alpha-Bi (0001), t<sub>film</sub> = 15.5 Å
functional: PBEsol+SOC
near-Fermi-level density of states (DOS, window half-width ≈ 0.2 eV): 0.223 states/eV per atom

VTiCN (space group R3m), Nb substituting for Ti, 1 in 7
functional: AM05
near-Fermi-level density of states (DOS, window half-width ≈ 0.4 eV): 0.428 states/eV per atom

ZnMgSiGeO<sub>6</sub> (space group R3)
functional: PBE+D3
calculated electronic band gap: 3.31 eV

SnZnN<sub>2</sub> (11-20) (space group P-6m2), t<sub>film</sub> = 5.5 Å
functional: GGA-PBE
near-Fermi-level density of states (DOS, window half-width ≈ 0.2 eV): 0.323 states/eV per atom

TaMoN2 (space group P-3m1)
functional: GGA-PBEsol
unit-cell parameter a: 2.866 angstrom
length of lattice vector c: 5.743 angstrom

Pt2Sn3 (space group P63/mmc), neutral Sn vacancy (6-fold site), 30-atom cell
functional: GGA-PBE
remark: doubtful
near-Fermi-level density of states (DOS, window half-width ≈ 0.4 eV): 0.378 states/eV per atom

GaIn<sub>3</sub>Te<sub>2</sub>SeS, two-dimensional (2D) nanosheet
functional: r²SCAN
formation energy from the elements: -0.55 eV atom⁻¹

Al<sub>3</sub>PAsSb (space group Cm), substitutional Ge impurity at the Sb site (Ge<sub>Sb</sub>), 1 in every 6 substituted
functional: r2SCAN+D3(BJ)
remark: doubtful: it includes the strain energy of another functional's geometry
ΔE<sub>sub</sub>: 0.83 eV

AlInO<sub>3</sub> (space group Cm)
functional: GGA-PBE
average electron effective mass: 0.24 mₑ

NiSb2 (space group Pnnm), neutral Sb vacancy, 24-atom cell
functional: GGA-PBE
avg. 1NN radial relaxation around the defect (+ outward, − inward): 0.077 angstrom
maximum host-atom displacement: 0.187 angstrom

AgAuF4 (space group I4/mcm)
functional: GGA-PBEsol
remark: doubtful
total (electronic + ionic) dielectric constant: 7.0

Sc<sub>2</sub>Ge<sub>2</sub>Se<sub>5</sub> (space group P-3m1), two-dimensional (2D) nanosheet, 2-layer slab
functional: rev-vdW-DF2
average nearest-neighbor distance: 2.718 angstrom
vertical height h between the lowest and highest atoms: 28.75 angstrom
average interlayer spacing: 15.95 angstrom